First-principles data

When a surface Cu atom (bonded to 8 Cu, and to 2 C of the adsorbate; 0.1 Å above the adsorbate-free surface's top heavy atom; one of 2 alike) beside reacted MgCp2 (split into C5H5Mg (on Cu) and C5H5 (on Cu)) on adsorbate-free Cu (100) facet (adsorption density 0.99 nm⁻²) is calculated with r²SCAN+rVV10 (remark: other products may be lower), the smallest bonded Cu–Cu distance is 2.49 angstrom, the longest Cu-Cu bond distance is 2.60 angstrom, the distance from Cu to the nearest C atom of the adsorbate is 2.21 angstrom and the length of the longest copper–carbon bond to the adsorbed species is 2.42 angstrom.